| Formula | Space group | System | Functional | Remark | Result |
|---|---|---|---|---|---|
| hydroxylated (0001) surface of hexagonal La2O3 with 10.0 OH groups per nm² | - | reaction O-AlMe2* + H2O → O-AlMe(OH)* + CH4 (co-reactant's ligand exchange; following O-H* + AlMe3 → O-AlMe2* + CH4; the grafted Al is bonded to one O and one OH of the surface), 1.20 nm² cell | ωB97M-V//r2SCAN+rVV10 | r2SCAN+rVV10 missed its lab check on barriers; a higher saddle may lie on the way; the barrier may be largely the molecule's release from another site | activation barrier relative to the adsorbed state 1.19 eV; saddle-point energy relative to the separated reactants 0.22 eV; ΔE‡_rev (adsorbed products) 1.99 eV |
| gaseous Ga(hfac) | - | name: (hexafluoroacetylacetonato)gallium | G0W0@ωB97X-D3(BJ)//ωB97X-D3(BJ) | not checked against measurements | binding energy of occupied level 14, counted from the highest, with levels of like energy grouped 17.3 eV; binding energy of occupied level 15, counted from the highest, with levels of like energy grouped 18.7 eV; binding energy of occupied level 16, counted from the highest, with levels of like energy grouped 18.8 eV; binding energy of occupied level 17, counted from the highest, with levels of like energy grouped 20.6 eV; binding energy of occupied level 18, counted from the highest, with levels of like energy grouped 21.3 eV; binding energy of occupied level 19, counted from the highest, with levels of like energy grouped 22.3 eV |
| single Ni adatom on monolayer MoTe2 | - | - | rev-vdW-DF2 | the same calculation in r2SCAN+rVV10 missed its lab check on barriers; the adatom is metastable, as it's lower once it enters or rearranges the surface; it may sink or react before it hops | hopping barrier along the easiest diffusion direction 0.963 eV |
| aqueous-phase reaction between SiHF2(SiH3) and NH2OH forming SiF2(ONH2)(SiH3) and H2 | - | undissociated molecules at 1 mol/L in pure water, no explicit solvent | ωB97M-V/C-PCM//B3LYP-D4 | checked against only a few measurements | free energy of reaction ΔG_r (T = 25 °C) -84.1 kJ/mol |
| amorphous ternary oxide containing indium and gallium in a mole ratio of 1 to 2 | - | O atom (bonded to 1 In and 2 Ga; 3.34 Å from the defect) at an O vacancy holding two H (charge +2; as one H on metal and a hydroxyl; the missing O was bonded to 1 In and 2 Ga; nearest metals Ga at 1.9 Å, In at 2.2 Å, Ga at 2.5 Å, Ga at 2.8 Å and Ga at 3.6 Å) | HSE06 on r2SCAN geometries | such values missed their lab check; a learned potential made the glass; the sign means little, as η is near 1 | nuclear quadrupole coupling constant C_Q of ¹⁷O 5.44 MHz |
| hydroxylated α-Al2O3(1-102) (4.1 terminal OH/nm², 4.1 bridging OH/nm²) | - | band of the symmetric C-H stretch of CH3 bonded to Si (3 modes per cell) at the reacting site after the step O-H* + SiMe3(NMe2) → O-SiMe3* + HNMe2, 1.2 nm² cell | rev-vdW-DF2 | not checked against measurements; the product may have lower forms | out-of-plane IR intensity per cell 1.6 km/mol |
| diamond cubic Si | Fd-3m | Au on Si's site next to Ga on Si's site, net spin 1 μB at charge -1 and 0 μB at charge -2 | HSE06 | such values missed their lab check | emission linewidth at 0 K for hole capture by the -2 charge state 0.11 eV |
| SiC | P63mc | As on Si's site at the C core of the basal 90° Shockley partial, 4H polytype, Burgers vector 1/3⟨1-100⟩, line along ⟨11-20⟩, glide plane (0001), core structure: glide set, with the single-period reconstruction, one defect per 12.3 Å of line | r²SCAN | this method missed its lab check in Si; the clean core has a lower form, which was corrected for | dislocation binding energy for a Fermi level 0.51 eV above the valence band maximum, positive if attractive 0.26 eV; dislocation binding energy for a Fermi level 2.07 eV above the valence band maximum, positive if attractive 0.73 eV |